LAK on r2SCAN geometries predicts that an O atom (bonded to 1 Ga and 3 Zn; 3.59 Å from the defect) at interstitial H (charge +1; as a hydroxyl; nearest metals Zn at 2.5 Å, Ga at 2.5 Å, Zn at 2.6 Å, Zn at 2.9 Å and Zn at 3.1 Å) in amorphous Ga-Zn-O with Ga:Zn = 1:2 (remark: such values missed their lab check; a learned potential made the glass; the sign means little, as η is near 1) has a ¹⁷O quadrupolar coupling constant C_Q of 2.74 MHz.
PBEsol on HSE06 geometries predicts that a carbon-for-nitrogen substitution next to a nitrogen-on-oxygen antisite defect in Si2N2O (disilicon dinitride oxide) [Cmc21] (charge -1, spin 1/2, about C1 symmetry, nucleus: O with 2 Si at 1.62 to 1.63 Å, 2.81 Å from the atom with the most spin) has an isotropic ¹⁷O HFCC of -6.06 MHz, a ¹⁷O anisotropic hfi parameter (A∥ − a)/2 of -3.58 MHz, a ¹⁷O quadrupole coupling constant of -4.76 MHz and a N↑ − N↓ in the atom's Voronoi cell of 0.023 electrons.
r2SCAN predicts that TaAl3 (tantalum trialuminide) [I4/mmm] (D022 structure, uniaxial tension along [001] at a constant hydrostatic pressure of 8 GPa, all other stress components relaxed, stress and strain measured from the hydrostatic state) (remark: past the first instability in r2SCAN) has a minimum eigenvalue of the acoustic tensor at 17.5% tensile strain of 28.9 GPa, a minimum eigenvalue of the acoustic tensor at 20% tensile strain of 21.2 GPa and a minimum eigenvalue of the acoustic tensor at 22.5% tensile strain of 6.7 GPa.
transition-state theory on PBEsol with r2SCAN+rVV10's prefactor predicts that isolated Ni(ads) on biaxially strained Ta(110) (ε = −1.5%, compressive) (remark: not checked against measurements) has a single-path hopping rate in the most favorable direction at 25 °C of 13000 s⁻¹, a single-path hopping rate in the most favorable direction at 100 °C of 580000 s⁻¹, a single-path hopping rate in the most favorable direction at 250 °C of 4.2e+07 s⁻¹ and a single-path hopping rate in the most favorable direction at 400 °C of 4.5e+08 s⁻¹.
LAK ΔSCF on r2SCAN geometries predicts that a metal with a share of the trapped electrons at interstitial H (charge -1; with two electrons trapped on metals) in amorphous In-Zn-O with In:Zn = 1:3 (remark: not checked against measurements; a learned potential made the glass; most sites may ionize in a larger cell; most sites include a lasting rearrangement of the glass; most sites are probably less stable than at charge +1) has a 1σ spread of the In 3d core-level binding-energy shift over 25 sites where that atom is In of 0.20 eV.
LAK on r2SCAN geometries gives Zn2SnO4 (P4122) with Cl on 6.25% of the O sites (3.1×10²¹ cm⁻³) (periodic array of neutral dopants, site beside 3 Zn and 1 Sn, at the undoped r2SCAN lattice, no spin-orbit coupling) (remark: not checked against measurements) a free-electron-to-donor ratio n/ND of 1.
harmonic transition-state theory on optB88-vdW//rev-vdW-DF2 gives the reaction Ru(CH3)Cp(CO)2* → Ru(CH3)(CO)2* + (Cp)* on Ru(0001) precovered with 10.1 O per nm² (supercell area of 1.59 nm²) (remark: the same calculation in rev-vdW-DF2 missed its lab check on clean surfaces' barriers; DFT didn't follow the whole path; may be too fast, as any rise to the separated fragments isn't counted) a log10 k_fwd (s⁻¹) at 200 °C of -5.4, a log10 k_fwd (s⁻¹) at 300 °C of -1.9, a log10 k_fwd (s⁻¹) at 400 °C of 0.6 and a log₁₀ of the reaction probability per gas-surface collision at 300 °C, without blocking by the layer of -11.9.
DD-r2SCAN predicts that substitutional hafnium in cubic diamond (carbon) (ground-state structure at each charge state q) has a trace of the relaxation volume tensor for q = -1, EF at the VBM of 16.5 Å3, a trace of the relaxation volume tensor for q = -1, EF at the CBM of 15.6 Å3, a lower bound over defect orientations of the formation energy change per unit tensile biaxial strain in the (001) plane, charge -1, Fermi level at VBM of -883 meV/%, a (dE_f/dε_∥)_max over orientations, (001) biaxial strain, tension positive, q = -1, EF = E_VBM of -816 meV/%, a rate of change of the formation energy with uniaxial-stress tensile strain along [110], q = -1, Fermi energy at the valence band edge, lowest value over orientations of -437 meV/% and a max ∂E_form/∂ε for [110] uniaxial stress, tension positive, maximum taken over orientations, charge state q = -1, εF = VBM of -404 meV/%.
PBEsol gives the band of the scissor of NH2 bonded to Hf (2 modes per cell) at the reacting site after the step N-Hf(NH2)(NEtMe)2* + NH3 → N-Hf(NH2)2(NEtMe)* + HNEtMe (earlier: Hf(NEtMe)4 binds at N-H and loses NEtMe as HNEtMe, then NH3 replaces the grafted group's NEtMe with NH2, releasing HNEtMe) on β-Si3N4(0001) with 6.0 NH2/nm² and 6.0 NH/nm² (1.5 nm² surface cell) (remark: such values missed their lab check in r2SCAN+rVV10; the product may have lower forms) an intensity-weighted band centre (harmonic) of 1466 cm⁻¹.
ωB97M-V//ωB97X-D3(BJ) predicts that the gas-phase protolysis Rh(CH2CHCHCH2)Cp + CH3OH → Rh(CH2CHCHCH2)(CH3O) + CpH has an Eckart transmission coefficient for the highest-energy transition state at 100 °C of 1, an Eckart transmission coefficient for the highest-energy transition state at 200 °C of 1, an Eckart transmission coefficient for the highest-energy transition state at 300 °C of 1 and an Eckart transmission coefficient for the highest-energy transition state at 400 °C of 1.
r2SCAN predicts that a silicon-for-rhodium substitution in RhAl (rhodium aluminide) [Pm-3m] (chemical potentials bounded by the elemental phases or spontaneous vacancy formation, competing compounds not considered) (remark: not checked against measurements) has a dissolution energy of Si from bulk Si (Rh-rich) of 3.63 eV and a dissolution energy of Si from bulk Si (Al-rich) of 1.85 eV.
r2SCAN predicts that a Zn atom (bonded to 4 O; to 5 O without the defect; 2.50 Å from the defect) at an O vacancy (charge +2; the missing O was bonded to 2 In and 2 Zn; nearest metals Zn at 2.2 Å, In at 2.3 Å, In at 2.5 Å, Zn at 2.5 Å and In at 3.4 Å) in amorphous phase of In-Ga-Zn-O with 10:1:1 cation stoichiometry (remark: such values missed their lab check; a learned potential made the glass) has a ⁶⁷Zn NQCC (C_Q) of 49.9 MHz and a η (EFG) of 0.04.
r2SCAN+rVV10 gives the Pt(111)/Pca2_1-Hf0.5Zr0.5O2(111)/Pt(111) junction in short circuit (N = 10 cation planes, ordered solid solution, fcc Pt coherently strained to the film, abrupt single-domain slab, P measured from cubic Fm-3m fluorite, interface the polarization points toward) (remark: not checked against measurements; an electrode reconstructed) a N_contacts/A for O(film)–Pt(electrode) of 6.6 per nm², a smallest interatomic separation between film-side O and electrode-side Pt of 2.07 Å, an avg. contact length, film O to electrode Pt of 2.19 Å, a N_contacts/A for Hf(film)–Pt(electrode) of 13.3 per nm², a smallest interatomic separation between film-side Hf and electrode-side Pt of 2.86 Å and an avg. contact length, film Hf to electrode Pt of 3.28 Å.
r2SCAN+rVV10 gives the reaction O-H* + SiF4 → O-SiF3* + HF (first ligand exchange) on hydroxylated α-Al2O3(0001), with 15.3 bridging OH per nm² (1.37 nm² cell) (remark: includes a rearrangement of the surface) a ZPE correction to E_ads (before reaction) of 0.02 eV.
r2SCAN+rVV10 + transition-state theory with a kT/h prefactor gives an O dangling bond (one Hf back-bond) near the a-HfO2/1L-WSe2 interface (1.2 Å into the amorphous HfO2 from interface 1, total charge 0, reaction: O-H → bare O + H on a nearby anion) (remark: one path at one site in one model; not checked against measurements) a log10 kf (kf in s⁻¹, ZPE-corrected) at 125 °C of -8.7, a log10 kf (kf in s⁻¹, ZPE-corrected) at 400 °C of 0.3, a log10 k_−1 (k_−1 in s⁻¹, reverse step, ZPE-corrected) at 125 °C of 6.7 and a log10 k_−1 (k_−1 in s⁻¹, reverse step, ZPE-corrected) at 400 °C of 9.5.
HSE06 ΔSCF on r2SCAN geometries gives an O atom (neighbours Zn at 1.95 Å (which has 4 O), In at 2.11 Å (5 O), In at 2.15 Å (6 O), In at 2.20 Å (6 O); 2.27 Å from the defect) at an O vacancy with one H 3.9 Å away (charge +1; as H on metal; the missing O was bonded to 1 In and 3 Zn; the metals nearest to the vacant site are Zn at 2.0 Å, Zn at 2.1 Å, Zn at 2.4 Å, In at 2.5 Å and In at 3.0 Å) in amorphous phase of In-Ga-Zn-O with 3:1:1 cation stoichiometry (remark: not checked against measurements; a learned potential made the glass; without the cell's charged background, about 0.2 eV higher per unit of positive charge) a ΔEB(O 1s) with respect to the pristine-film O average of 0.44 eV.